DFT results

the gas-phase dissociation AsH2Cl⁺ → AsH2 + Cl⁺
functional: ωB97M-V//ωB97X-D3(BJ)
remark: not checked against measurements
E_diss at 0 K: 6.30 eV

gas-phase dissociation Ta(SH)3⁺ → Ta(SH)2⁺ (rearranged) + SH
functional: ωB97M-V//ωB97X-D3(BJ)
remark: not checked against measurements
E_diss at 0 K: 3.09 eV

gas-phase release of a singly charged fluorine cation from SiF3⁺ to form SiF2
functional: ωB97M-V//ωB97X-D3(BJ)
remark: not checked against measurements
E_diss at 0 K: 12.70 eV

gas-phase dissociation IrCp(NCMe)⁻ → Ir(NCMe)⁻ (as loosely held pieces) + Cp, NCMe: acetonitrile
functional: ωB97M-V//ωB97X-D3(BJ)
remark: not checked against measurements
E_diss at 0 K: 3.34 eV

breakup of the free negative ion BCl2⁻ into BCl⁻ and Cl fragments
functional: ωB97M-V//ωB97X-D3(BJ)
remark: not checked against measurements
E_diss at 0 K: 4.94 eV

gas-phase dissociation Ti(OMe)2⁻ → Ti(OMe)⁻ + OCH3
functional: ωB97M-V//ωB97X-D3(BJ)
remark: not checked against measurements
E_diss at 0 K: 4.69 eV

gas-phase dissociation Mo(NtBu)F⁻ → Mo(NtBu)⁻ + F
functional: ωB97M-V//ωB97X-D3(BJ)
remark: not checked against measurements
E_diss at 0 K: 6.62 eV

gas-phase dissociation HfCp2F⁺ → HfCpF⁺ + Cp
functional: ωB97M-V//ωB97X-D3(BJ)
remark: not checked against measurements
E_diss at 0 K: 5.21 eV

the gas-phase dissociation SrCl2⁻ → SrCl + Cl⁻
functional: ωB97M-V//ωB97X-D3(BJ)
remark: not checked against measurements
E_diss at 0 K: 2.34 eV

the gas-phase dissociation c-C2H4O⁻ (rearranged) → C2H3O (SMILES [CH]1CO1) + H⁻, parent molecule: ethylene oxide
functional: ωB97M-V//ωB97X-D3(BJ)
remark: not checked against measurements; the ion is at best metastable
E_diss at 0 K: 2.87 eV

gas-phase dissociation TaCl4(dmae)⁻ → TaCl4 + dmae⁻, dmae: 2-dimethylaminoethoxo
functional: ωB97M-V//ωB97X-D3(BJ)
remark: not checked against measurements
E_diss at 0 K: 5.21 eV

the gas-phase dissociation CF3CHFCHF2⁻ (much stretched) → CHF2CHF⁻ (as loosely held pieces) + CF3, parent molecule: 1,1,1,2,3,3-hexafluoropropane
functional: ωB97M-V//ωB97X-D3(BJ)
remark: not checked against measurements
E_diss at 0 K: 2.27 eV

OH⁻ + CuF fragmentation channel of gas-phase CuF(OH)⁻
functional: ωB97M-V//ωB97X-D3(BJ)
remark: not checked against measurements; the double hybrid and the other functionals disagree
E_diss at 0 K: 4.05 eV

gas-phase dissociation (CF3)2CHOH⁻ (rearranged) → (CF3)2COH⁻ + H, parent molecule: hexafluoroisopropanol
functional: ωB97M-V//ωB97X-D3(BJ)
remark: not checked against measurements
E_diss at 0 K: 2.09 eV

gas-phase dissociation MoF5(NHMe)⁻ → MoF5⁻ + NHMe
functional: ωB97M-V//ωB97X-D3(BJ)
remark: not checked against measurements; far from the other functionals
E_diss at 0 K: 2.24 eV

gas-phase dissociation SiEt3Cl⁺ → SiEt3 + Cl⁺
functional: ωB97M-V//ωB97X-D3(BJ)
remark: not checked against measurements
E_diss at 0 K: 9.10 eV

gas-phase dissociation Ga(allyl)2⁻ → Ga(allyl) + allyl⁻
functional: ωB97M-V//ωB97X-D3(BJ)
remark: not checked against measurements
E_diss at 0 K: 1.67 eV

the gas-phase dissociation RuEt(CO)⁺ (rearranged) → RuEt + CO⁺
functional: ωB97M-V//ωB97X-D3(BJ)
remark: not checked against measurements; a ground state's spin is unsure; a species has a lower, rearranged form
E_diss at 0 K: 9.45 eV

the gas-phase dissociation Al(vinyl)Cl2⁻ → AlCl2⁻ + C2H3
functional: ωB97M-V//ωB97X-D3(BJ)
remark: not checked against measurements
E_diss at 0 K: 2.33 eV

the gas-phase dissociation Se(iPr)Cl⁻ → SeCl⁻ + iPr
functional: ωB97M-V//ωB97X-D3(BJ)
remark: not checked against measurements
E_diss at 0 K: 1.59 eV

gas-phase dissociation SeCl(OMe)⁺ → SeCl + OCH3⁺ (rearranged)
functional: ωB97M-V//ωB97X-D3(BJ)
remark: not checked against measurements
E_diss at 0 K: 0.74 eV

the gas-phase dissociation IrCp(CO)(PF3)⁺ → IrCp(PF3)⁺ + CO
functional: ωB97M-V//ωB97X-D3(BJ)
remark: not checked against measurements; far from the other functionals
E_diss at 0 K: 2.43 eV

gas-phase dissociation TaCl4(NEtMe)⁻ → TaCl4 + NEtMe⁻
functional: ωB97M-V//ωB97X-D3(BJ)
remark: not checked against measurements
E_diss at 0 K: 4.72 eV

reaction GaH2F⁺(g, rearranged) → GaHF⁺(g) + H(g)
functional: ωB97M-V//ωB97X-D3(BJ)
remark: not checked against measurements
E_diss at 0 K: 1.93 eV

breakup of the free negative ion IrHCl2⁻ into IrCl2⁻ and H fragments
functional: ωB97M-V//ωB97X-D3(BJ)
remark: not checked against measurements
E_diss at 0 K: 2.57 eV

gas-phase dissociation AlCl3(py)⁺ → AlCl2(py) + Cl⁺, py: pyridine
functional: ωB97M-V//ωB97X-D3(BJ)
remark: not checked against measurements
E_diss at 0 K: 8.67 eV

breakup of the free negative ion CFClBrI⁻ into CClBrI⁻ and F fragments
functional: ωB97M-V//ωB97X-D3(BJ)
remark: not checked against measurements
E_diss at 0 K: 3.82 eV

WO⁺ + OH dissociation channel of isolated WO(OH)⁺
functional: ωB97M-V//ωB97X-D3(BJ)
remark: not checked against measurements
E_diss at 0 K: 4.76 eV

gas-phase dissociation AlBr3(PMe3)⁻ → AlBr3⁻ + PMe3
functional: ωB97M-V//ωB97X-D3(BJ)
remark: not checked against measurements
E_diss at 0 K: 0.28 eV

the gas-phase dissociation LuBr2⁻ → LuBr + Br⁻
functional: ωB97M-V//ωB97X-D3(BJ)
remark: not checked against measurements
E_diss at 0 K: 2.34 eV

gas-phase dissociation IrCp(PF3)⁺ → IrCp + PF3⁺
functional: ωB97M-V//ωB97X-D3(BJ)
remark: not checked against measurements
E_diss at 0 K: 7.28 eV

gas-phase dissociation SiF3(hfac)⁺ (rearranged) → SiF3 + hfac⁺ (rearranged), hfac: hexafluoroacetylacetonato
functional: ωB97M-V//ωB97X-D3(BJ)
remark: not checked against measurements
E_diss at 0 K: 4.24 eV